{"compound": "clean Ru(0001) surface", "system": "reaction Ru(dmbd)(CO)3 → Ru(dmbd)(CO)2* + CO* (Ru(dmbd)(CO)3 = tricarbonyl(2,3-dimethylbutadiene)ruthenium) at a full inhibitor layer of bis(dimethylamino)dimethylsilane (bound by SiMe2(NMe2)2 → SiC6H17N2* + ½ H2; 1.9 per nm²), less one molecule per cell,, cell footprint 1.57 nm², gas pressure set to 10 Pa", "method": "transition-state theory on rev-vdW-DF2//r2SCAN+rVV10", "remark": "not checked against measurements; the product can fall back, so it assumes a further step that takes 1 s; with estimated vibrations", "common logarithm of the net per-site reaction rate in s⁻¹ at 150 °C, competition from other reactions ignored": 0.6, "common logarithm of the net per-site reaction rate in s⁻¹ at 250 °C, competition from other reactions ignored": 0.4, "common logarithm of the net per-site reaction rate in s⁻¹ at 350 °C, competition from other reactions ignored": 0.4}
{"compound": "Cu2O(100) slab with 5.6 bridge-bonded OH per nm² (native Cu oxide model)", "system": "reaction HfCp2Cl2 → Hf(C5H5)2Cl* + Cl* (HfCp2Cl2 = dichlorobis(cyclopentadienyl)hafnium), cell footprint 1.43 nm², gas pressure set to 10 Pa", "method": "transition-state theory on rev-vdW-DF2//r2SCAN+rVV10", "remark": "this method missed its lab check on sticking probabilities; the product can fall back, so it assumes a further step that takes 1 s; with estimated vibrations", "common logarithm of the net per-site reaction rate in s⁻¹ at 150 °C, competition from other reactions ignored": -3.5, "common logarithm of the net per-site reaction rate in s⁻¹ at 250 °C, competition from other reactions ignored": -5.7, "common logarithm of the net per-site reaction rate in s⁻¹ at 350 °C, competition from other reactions ignored": -7.2, "common logarithm of the net per-site reaction rate in s⁻¹ at 450 °C, competition from other reactions ignored": -8.2}
{"compound": "clean TiN (100) facet", "system": "reaction HexSH → C6H13S* + H* (by S-H scission, with the H going to the surface's N; HexSH = hexanethiol), cell footprint 1.16 nm², gas pressure set to 10 Pa", "method": "transition-state theory on rev-vdW-DF2//r2SCAN+rVV10", "remark": "this method missed its lab check on sticking probabilities; crowded by its periodic images; the product can fall back, so it assumes a further step that takes 1 s", "common logarithm of the net per-site reaction rate in s⁻¹ at 150 °C, competition from other reactions ignored": -2.2, "common logarithm of the net per-site reaction rate in s⁻¹ at 250 °C, competition from other reactions ignored": -4.6, "common logarithm of the net per-site reaction rate in s⁻¹ at 350 °C, competition from other reactions ignored": -6.3, "common logarithm of the net per-site reaction rate in s⁻¹ at 450 °C, competition from other reactions ignored": -7.4}
{"compound": "amorphous Al2O3 with 7.2 OH sites per square nanometer on which Ru(dmbd)(CO)3 has released CO to leave adsorbed Ru(dmbd)(CO)2", "system": "reaction Ru(dmbd)(CO)2* + H2 → RuH(CO)2(dmbd·H)*, cell footprint 1.11 nm², gas pressure set to 10 Pa", "method": "transition-state theory on r2SCAN+rVV10", "remark": "not checked against measurements; a higher saddle may lie on the way; an unconfirmed saddle; from a constrained structure, not a true saddle; one patch of a glass that a learned potential made; the product can fall back, so it assumes a further step that takes 1 s; the slab has a lower form", "common logarithm of the net per-site reaction rate in s⁻¹ at 150 °C, competition from other reactions ignored": -10.8, "common logarithm of the net per-site reaction rate in s⁻¹ at 250 °C, competition from other reactions ignored": -10.7, "common logarithm of the net per-site reaction rate in s⁻¹ at 350 °C, competition from other reactions ignored": -10.5, "common logarithm of the net per-site reaction rate in s⁻¹ at 450 °C, competition from other reactions ignored": -10.4}
{"compound": "bare Cu(111)", "system": "reaction SiMe3(NEt2) → C7H18NSi* + H* (by C-H scission; SiMe3(NEt2) = (diethylamino)trimethylsilane), 0.88 nm² cell, gas at 10 Pa", "method": "transition-state theory on rev-vdW-DF2//r2SCAN+rVV10", "remark": "this method missed its lab check on sticking probabilities; assumes that the H is carried off", "common logarithm of the net per-site reaction rate in s⁻¹ at 150 °C, competition from other reactions ignored": 0.4, "common logarithm of the net per-site reaction rate in s⁻¹ at 250 °C, competition from other reactions ignored": 0.2, "common logarithm of the net per-site reaction rate in s⁻¹ at 350 °C, competition from other reactions ignored": 0.0, "common logarithm of the net per-site reaction rate in s⁻¹ at 450 °C, competition from other reactions ignored": -0.1}
{"compound": "β-Si3N4(0001) with 6.0 × 10¹⁴ cm⁻² OH and 6.0 × 10¹⁴ cm⁻² NH", "system": "reaction O-H* + Ru(PhEt)(Et-chd) → O-Ru(PhEt)(Et-chd·H)* (Ru(PhEt)(Et-chd) = (1-ethyl-1,4-cyclohexadiene)(ethylbenzene)ruthenium), cell footprint 1.50 nm², gas pressure set to 10 Pa", "method": "transition-state theory on rev-vdW-DF2//r2SCAN+rVV10", "remark": "this method missed its lab check on sticking probabilities; a lower path may exist; the product can fall back, so it assumes a further step that takes 1 s; the slab has a lower form", "common logarithm of the net per-site reaction rate in s⁻¹ at 150 °C, competition from other reactions ignored": -15.4, "common logarithm of the net per-site reaction rate in s⁻¹ at 250 °C, competition from other reactions ignored": -15.5, "common logarithm of the net per-site reaction rate in s⁻¹ at 350 °C, competition from other reactions ignored": -15.6, "common logarithm of the net per-site reaction rate in s⁻¹ at 450 °C, competition from other reactions ignored": -15.7}
{"compound": "clean W(110) surface", "system": "reaction MoCl5 → MoCl4* + Cl* at a full inhibitor layer of 1-hexyne (bound by BuCCH → C6H9* + ½ H2; 5.4 per nm²), less one molecule per cell,, cell footprint 1.48 nm², gas pressure set to 10 Pa", "method": "transition-state theory on rev-vdW-DF2//r2SCAN+rVV10", "remark": "not checked against measurements; an unconfirmed saddle; other bonds change too; the adsorbed precursor is ionized, so this holds only at about one per cell; the inhibitors move aside, over an unknown barrier; the product can fall back, so it assumes a further step that takes 1 s; the top may be a constrained point on the way into the layer; with estimated vibrations", "common logarithm of the net per-site reaction rate in s⁻¹ at 250 °C, competition from other reactions ignored": -5.9, "common logarithm of the net per-site reaction rate in s⁻¹ at 400 °C, competition from other reactions ignored": -7.7, "common logarithm of the net per-site reaction rate in s⁻¹ at 550 °C, competition from other reactions ignored": -8.8}
{"compound": "a-HfO2 with an OH site density of 6.7 sites/nm²", "system": "reaction MoO2Cl2 → MoO2Cl* + Cl* at a full inhibitor layer of butanethiol (bound by BuSH + OH* → C4H9S* + H2O; 3.3 per nm²), less one molecule per cell,, cell footprint 1.19 nm², gas pressure set to 10 Pa", "method": "transition-state theory on ωB97M-V//r2SCAN+rVV10", "remark": "not checked against measurements; from a constrained structure, not a true saddle; in the adsorbed product the ligand only bridges to the surface; one patch of a glass that a learned potential made; the product can fall back, so it assumes a further step that takes 1 s; with estimated vibrations", "common logarithm of the net per-site reaction rate in s⁻¹ at 250 °C, competition from other reactions ignored": -1.4, "common logarithm of the net per-site reaction rate in s⁻¹ at 400 °C, competition from other reactions ignored": -4.2, "common logarithm of the net per-site reaction rate in s⁻¹ at 550 °C, competition from other reactions ignored": -5.9}
{"compound": "disordered RuO2/Ru(0001) with 3.8 OH nm⁻², a stand-in for ruthenium's native oxide", "system": "reaction MoCl5 → MoCl4* + Cl*, cell footprint 1.57 nm², gas pressure set to 10 Pa", "method": "transition-state theory on rev-vdW-DF2//r2SCAN+rVV10", "remark": "this method missed its lab check on sticking probabilities; a lower path may exist; includes a change of the surface's moments; includes a rearrangement of the surface; its electronic state is in doubt; one patch of a glass that a learned potential made; other bonds change too; the product can fall back, so it assumes a further step that takes 1 s", "common logarithm of the net per-site reaction rate in s⁻¹ at 150 °C, competition from other reactions ignored": 0.0, "common logarithm of the net per-site reaction rate in s⁻¹ at 250 °C, competition from other reactions ignored": -0.1, "common logarithm of the net per-site reaction rate in s⁻¹ at 350 °C, competition from other reactions ignored": -0.1, "common logarithm of the net per-site reaction rate in s⁻¹ at 450 °C, competition from other reactions ignored": -0.4}
{"compound": "a-SiO2 with an OH site density of 4.1 sites/nm²", "system": "reaction O-H* + HfCl4 → O-HfCl3* + HCl at a full inhibitor layer of 2,2,6,6-tetramethyl-3,5-heptanedione (enol) (bound by Hthd + OH* → C11H19O2* + H2O; 1.4 per nm²), cell footprint 1.45 nm², gas pressure set to 10 Pa", "method": "transition-state theory on r2SCAN+rVV10", "remark": "not checked against measurements; a higher saddle may lie on the way; an unconfirmed saddle; one patch of a glass that a learned potential made; the reference layer relaxed to a lower form; the slab has a lower form; with estimated vibrations", "common logarithm of the net per-site reaction rate in s⁻¹ at 150 °C, competition from other reactions ignored": 3.2, "common logarithm of the net per-site reaction rate in s⁻¹ at 250 °C, competition from other reactions ignored": 2.4, "common logarithm of the net per-site reaction rate in s⁻¹ at 350 °C, competition from other reactions ignored": 1.9}
{"compound": "clean Mo(110) surface", "system": "reaction MeSH → CH3S* + H* (MeSH = methanethiol), cell footprint 1.12 nm², gas pressure set to 10 Pa", "method": "transition-state theory on optB88-vdW//r2SCAN+rVV10", "remark": "r2SCAN+rVV10 missed its lab check on sticking probabilities; an upper limit; no saddle was found", "common logarithm of the net per-site reaction rate in s⁻¹ at 150 °C, competition from other reactions ignored": 4.6, "common logarithm of the net per-site reaction rate in s⁻¹ at 250 °C, competition from other reactions ignored": 4.5, "common logarithm of the net per-site reaction rate in s⁻¹ at 350 °C, competition from other reactions ignored": 4.5, "common logarithm of the net per-site reaction rate in s⁻¹ at 450 °C, competition from other reactions ignored": 4.5}
{"compound": "bare Pt(111)", "system": "reaction Hf(NMe2)4 → C8H23HfN4* + H* (by C-H scission; Hf(NMe2)4 = tetrakis(dimethylamido)hafnium) at a full inhibitor layer of ethanol (bound by EtOH → C2H5O* + ½ H2; 4.2 per nm²), less one molecule per cell,, 1.67 nm² cell, gas at 10 Pa", "method": "transition-state theory on r2SCAN+rVV10", "remark": "not checked against measurements; assumes that the H is carried off; from a constrained structure, not a true saddle; with estimated vibrations", "common logarithm of the net per-site reaction rate in s⁻¹ at 150 °C, competition from other reactions ignored": 4.1, "common logarithm of the net per-site reaction rate in s⁻¹ at 250 °C, competition from other reactions ignored": 4.1, "common logarithm of the net per-site reaction rate in s⁻¹ at 350 °C, competition from other reactions ignored": 4.0}
{"compound": "bare C54-TiSi2(001)", "system": "reaction SiMe3(NMe2) → C5H14NSi* + H* (by C-H scission; SiMe3(NMe2) = (dimethylamino)trimethylsilane), 1.57 nm² cell, gas at 10 Pa", "method": "transition-state theory on optB88-vdW//r2SCAN+rVV10", "remark": "r2SCAN+rVV10 missed its lab check on sticking probabilities; assumes that the H is carried off; includes a rearrangement of the surface; other bonds change too; the slab has a lower form", "common logarithm of the net per-site reaction rate in s⁻¹ at 150 °C, competition from other reactions ignored": 1.1, "common logarithm of the net per-site reaction rate in s⁻¹ at 250 °C, competition from other reactions ignored": 0.4, "common logarithm of the net per-site reaction rate in s⁻¹ at 350 °C, competition from other reactions ignored": 0.0, "common logarithm of the net per-site reaction rate in s⁻¹ at 450 °C, competition from other reactions ignored": -0.4}
{"compound": "a-MoO3 surface (4.1 OH nm⁻²) representing the native oxide of molybdenum", "system": "reaction O-H* + HfCpCl3 → O-Hf(C5H5)Cl2* + HCl (HfCpCl3 = trichloro(cyclopentadienyl)hafnium), cell footprint 1.46 nm², gas pressure set to 10 Pa", "method": "transition-state theory on HSE06-D3(BJ)//r2SCAN+rVV10", "remark": "r2SCAN+rVV10 missed its lab check on sticking probabilities; one patch of a glass that a learned potential made", "common logarithm of the net per-site reaction rate in s⁻¹ at 150 °C, competition from other reactions ignored": 0.6, "common logarithm of the net per-site reaction rate in s⁻¹ at 250 °C, competition from other reactions ignored": 0.7, "common logarithm of the net per-site reaction rate in s⁻¹ at 350 °C, competition from other reactions ignored": 0.7, "common logarithm of the net per-site reaction rate in s⁻¹ at 450 °C, competition from other reactions ignored": 0.5}
{"compound": "a-Si2N2O surface with 1.7 NH2 nm⁻², 3.4 OH nm⁻² and 3.4 NH nm⁻²", "system": "reaction N-H* + Ge2H6 → N-GeH2(GeH3)* + H2, cell footprint 1.18 nm², gas pressure set to 10 Pa", "method": "transition-state theory on r2SCAN+rVV10", "remark": "this method missed its lab check on sticking probabilities; its edge-sharing tetrahedra may be unusually reactive; one patch of a glass that a learned potential made; the slab has a lower form; with estimated vibrations", "common logarithm of the net per-site reaction rate in s⁻¹ at 150 °C, competition from other reactions ignored": -17.2, "common logarithm of the net per-site reaction rate in s⁻¹ at 250 °C, competition from other reactions ignored": -14.1, "common logarithm of the net per-site reaction rate in s⁻¹ at 350 °C, competition from other reactions ignored": -12.0, "common logarithm of the net per-site reaction rate in s⁻¹ at 450 °C, competition from other reactions ignored": -10.4}
{"compound": "2×1 reconstruction of the Si0.5Ge0.5 (100) surface terminated with one hydrogen per dimerized atom", "system": "reaction Si-H* + PCl3 → Si-Cl* + PHCl2, cell footprint 1.22 nm², gas pressure set to 10 Pa", "method": "transition-state theory on r2SCAN+rVV10", "remark": "this method missed its lab check on sticking probabilities; one random arrangement of the alloy; the saddle covers only part of the step; with estimated vibrations", "common logarithm of the net per-site reaction rate in s⁻¹ at 150 °C, competition from other reactions ignored": -11.8, "common logarithm of the net per-site reaction rate in s⁻¹ at 250 °C, competition from other reactions ignored": -9.6, "common logarithm of the net per-site reaction rate in s⁻¹ at 350 °C, competition from other reactions ignored": -8.0, "common logarithm of the net per-site reaction rate in s⁻¹ at 450 °C, competition from other reactions ignored": -6.8}
{"compound": "amorphous TiO2 with 4.1 OH per nm², carrying the product of O-H* + MoF6 → O-MoF5* + HF (with that O pulled off the surface in the product's settled form)", "system": "reaction MoOF5* + H2 → MoHF5(OH)*, 1.46 nm² cell, gas at 10 Pa", "method": "transition-state theory on rev-vdW-DF2//r2SCAN+rVV10", "remark": "not checked against measurements; one patch of a glass that a learned potential made; the precursor's own reaction is doubtful; the product can fall back, so it assumes a further step that takes 1 s; the reference surface relaxed to a lower form; with estimated vibrations", "common logarithm of the net per-site reaction rate in s⁻¹ at 150 °C, competition from other reactions ignored": -24.1, "common logarithm of the net per-site reaction rate in s⁻¹ at 250 °C, competition from other reactions ignored": -21.6, "common logarithm of the net per-site reaction rate in s⁻¹ at 350 °C, competition from other reactions ignored": -20.0, "common logarithm of the net per-site reaction rate in s⁻¹ at 450 °C, competition from other reactions ignored": -18.8}
{"compound": "amorphous WO3 with 4.1 OH per nm² (a model of tungsten's native oxide)", "system": "reaction O-[C5H13O2Si]* + Hf(NMe2)4 → O-Hf(NMe2)3* + [C5H13O2Si]NMe2 (Hf(NMe2)4 = tetrakis(dimethylamido)hafnium) at a full inhibitor layer of trimethoxy(propyl)silane (bound by Si(nPr)(OMe)3 + H* → SiC5H13O2* + CH4O; 2.0 per nm²), less one molecule per cell,, 1.46 nm² cell, gas at 10 Pa", "method": "transition-state theory on r2SCAN+rVV10", "remark": "not checked against measurements; from a constrained structure, not a true saddle; one patch of a glass that a learned potential made; the separated products may be too high; with estimated vibrations", "common logarithm of the net per-site reaction rate in s⁻¹ at 150 °C, competition from other reactions ignored": -11.7, "common logarithm of the net per-site reaction rate in s⁻¹ at 250 °C, competition from other reactions ignored": -10.5, "common logarithm of the net per-site reaction rate in s⁻¹ at 350 °C, competition from other reactions ignored": -9.7}
{"compound": "silicon (100) surface, 2×1 dimer reconstruction, with one chlorine atom on each dimer atom", "system": "reaction BCl3 → BCl2* + Cl* (opening one of the surface's Si-Si bonds), cell footprint 1.18 nm², gas pressure set to 10 Pa", "method": "transition-state theory on r2SCAN+rVV10", "remark": "this method missed its lab check on sticking probabilities; the product can fall back, so it assumes a further step that takes 1 s", "common logarithm of the net per-site reaction rate in s⁻¹ at 150 °C, competition from other reactions ignored": -33.7, "common logarithm of the net per-site reaction rate in s⁻¹ at 250 °C, competition from other reactions ignored": -29.4, "common logarithm of the net per-site reaction rate in s⁻¹ at 350 °C, competition from other reactions ignored": -26.6, "common logarithm of the net per-site reaction rate in s⁻¹ at 450 °C, competition from other reactions ignored": -24.6}
{"compound": "clean Co(0001) surface", "system": "reaction HfI4 → HfI3* + I*, cell footprint 0.84 nm², gas pressure set to 10 Pa", "method": "transition-state theory on optB88-vdW//r2SCAN+rVV10", "remark": "r2SCAN+rVV10 missed its lab check on sticking probabilities; the product can fall back, so it assumes a further step that takes 1 s", "common logarithm of the net per-site reaction rate in s⁻¹ at 150 °C, competition from other reactions ignored": -1.2, "common logarithm of the net per-site reaction rate in s⁻¹ at 250 °C, competition from other reactions ignored": -1.0, "common logarithm of the net per-site reaction rate in s⁻¹ at 350 °C, competition from other reactions ignored": -0.8, "common logarithm of the net per-site reaction rate in s⁻¹ at 450 °C, competition from other reactions ignored": -0.7}